Calculated properties

At the rev-vdW-DF2 level, Ag4TeSe5 in No. 87 shows a density of states within about 0.2 eV of the Fermi energy of 0.506 states/eV per atom.
At the r2SCAN+SOC level, Hf5Cd4Al in No. 123 (+1.5% isotropic strain within the (001) plane) shows a density of states within about 0.2 eV of the Fermi energy of 0.856 states/eV per atom.
At the DFT-PBEsol level, Ba2Rh2Zn in R-3m (+1.6% biaxial strain in the (10-10) plane) (remark: doubtful) shows a density of states within about 0.2 eV of the Fermi energy of 1.072 states/eV per atom.
At the LAK level, WCo2Zn in No. 123 (-1.6% isotropic strain within the (001) plane) shows a density of states within about 0.2 eV of the Fermi energy of 0.568 states/eV per atom and an average electron speed at the Fermi level of 4.911 10⁵ m/s.
According to DFT-PBEsol, AuAl8 in No. 139 (-0.75% isotropic strain within the (100) plane) has a density of states within about 0.2 eV of the Fermi energy of 0.333 states/eV per atom, a strain energy of 1.008 meV per atom and a half-trace of the in-plane stress tensor (compression negative) of -1.412 GPa.
At the DFT-r2SCAN level, Hf4Ru5Li in No. 123 (remark: doubtful: the average over energy may be far from the value at the Fermi level itself, and can even change the other way) shows a density of states within about 0.2 eV of the Fermi energy of 0.593 states/eV per atom.
According to DFT-HSE06, La3LuPt4Sn2 in No. 38 has a density of states within about 0.2 eV of the Fermi energy of 0.376 states/eV per atom.
At the DFT-PBEsol level, Cu3SbTe4 in No. 121 (+3% isotropic strain within the (001) plane) shows a density of states within about 0.2 eV of the Fermi energy of 0.384 states/eV per atom, a strain energy of 8.761 meV per atom and a half-trace of the in-plane stress tensor (compression negative) of 1.702 GPa.
According to OFR2, VAu7 in No. 139 has a density of states within about 0.2 eV of the Fermi energy of 0.453 states/eV per atom, a spin polarization near the Fermi level of 37.38 % and a maximum spin magnetic moment on a single atom of 2.195 μB.
At the BLYP level, V2AlC in No. 160 shows a density of states within about 0.2 eV of the Fermi energy of 0.559 states/eV per atom and an average electron speed at the Fermi level of 3.095 10⁵ m/s.
At the PBEsol+SOC level, MoW2Al6 in No. 21 (6 GPa) shows a density of states within about 0.2 eV of the Fermi energy of 0.648 states/eV per atom.
At the DFT-PBEsol level, Yb3PbC in No. 221 (remark: doubtful: two programs disagree under PBEsol) shows a density of states within about 0.2 eV of the Fermi energy of 1.426 states/eV per atom.
According to DFT-r2SCAN, CeNi2P2 in I4/mmm (remark: doubtful: the average over energy may be far from the value at the Fermi level itself, and can even change the other way) has a density of states within about 0.2 eV of the Fermi energy of 0.915 states/eV per atom.
According to vdW-DF-cx, Ag3BiSe4 in No. 121 has a density of states within about 0.2 eV of the Fermi energy of 0.650 states/eV per atom.
At the DFT (LDA) level, Nb2NiBi in No. 11 (+1% isotropic strain within the (010) plane) shows a density of states within about 0.2 eV of the Fermi energy of 0.854 states/eV per atom.
At the r2SCAN+D3(BJ) level, NbSn2S4Se2 in No. 156 shows a density of states within about 0.2 eV of the Fermi energy of 0.331 states/eV per atom.
According to DFT-PBEsol, RuAu7 in No. 225 (at the lattice parameters of RuIr7) has a density of states within about 0.2 eV of the Fermi energy of 0.642 states/eV per atom and a maximum spin magnetic moment on a single atom of 0.000 μB.
At the WC level, Sr2Pd3ZnGe4 in P-4m2 (+0.5% uniaxial strain along [001]) shows a density of states within about 0.2 eV of the Fermi energy of 0.454 states/eV per atom.
According to DFT-HSE06, Ba4PtOI2 in P2/m has a density of states within about 0.2 eV of the Fermi energy of 0.260 states/eV per atom.
At the DFT-HSE06 level, GeSiC in Ima2 (at 4.5 GPa) shows a density of states within about 0.2 eV of the Fermi energy of 0.303 states/eV per atom.
According to TM, Zr2TiRh3 in Immm (+4.5% uniaxial strain along [001]) has a density of states within about 0.2 eV of the Fermi energy of 0.421 states/eV per atom.
At the DFT-r2SCAN level, YCuAlGa in No. 36 shows a density of states within about 0.2 eV of the Fermi energy of 0.387 states/eV per atom, a G_H of 55.39 GPa, an E_VRH of 138.4 GPa, an isotropic Poisson ratio (VRH) of 0.250, a v_L (polycrystal) of 5.337 km s⁻¹ and an aggregate shear-wave velocity V_S of 3.082 km s⁻¹.
According to r2SCAN+D3(BJ)-ATM, Cr3Si-type V3Ge has a density of states within about 0.2 eV of the Fermi energy of 1.411 states/eV per atom.
At the AM05 level, CaPdInGe in No. 160 shows a density of states within about 0.2 eV of the Fermi energy of 0.422 states/eV per atom and an average electron speed at the Fermi level of 6.435 10⁵ m/s.
According to DFT-r2SCAN, Sc3Cu4 in I4/mmm (-1.6% biaxial strain in the (001) plane) has a density of states within about 0.2 eV of the Fermi energy of 0.542 states/eV per atom, a spin polarization near the Fermi level of 33.00 %, a maximum spin magnetic moment on a single atom of 0.350 μB, a strain energy of 3.251 meV per atom and a half-trace of the in-plane stress tensor (compression negative) of -1.980 GPa.
According to DFT-PBEsol, Mg2CoZn3 in R-3m has a density of states within about 0.2 eV of the Fermi energy of 0.508 states/eV per atom, a G_H of 58.21 GPa, an E_VRH of 145.3 GPa, an elastic stiffness constant C11 of 167.5 GPa, an elastic stiffness constant C12 of 62.13 GPa and an elastic stiffness constant C13 of 51.13 GPa.
At the DFT-r2SCAN level, V5Cr3 in No. 123 (uniaxially strained by +1% along [110]) shows a density of states within about 0.2 eV of the Fermi energy of 1.131 states/eV per atom, a strain energy of -0.188 meV per atom and a uniaxial stress (tension positive) of -0.331 GPa.
According to HISS, Pt5Ni2 in No. 139 (+1.5% uniaxial deformation along [110], cell otherwise fixed) (remark: doubtful: the cells may be in different spin or electronic states, so their differences needn't come from the stated change) has a density of states within about 0.2 eV of the Fermi energy of 0.471 states/eV per atom, a spin polarization near the Fermi level of -50.65 % and a maximum spin magnetic moment on a single atom of 1.018 μB.
At the OFR2 level, HfCuSi in No. 194 shows a density of states within about 0.2 eV of the Fermi energy of 0.352 states/eV per atom.
According to r2SCAN+rVV10, Ru2NiAgAl6 in No. 38 has a density of states within about 0.2 eV of the Fermi energy of 0.130 states/eV per atom.
At the LDA+SOC level, URhIn in No. 189 shows a density of states within about 0.2 eV of the Fermi energy of 2.012 states/eV per atom, a maximum spin magnetic moment on a single atom of 1.260 μB and a maximum magnitude of the site-projected orbital moment of 1.943 μB.
At the DFT-r2SCAN level, BaAgZn6 in P4/mmm shows a density of states within about 0.2 eV of the Fermi energy of 0.453 states/eV per atom.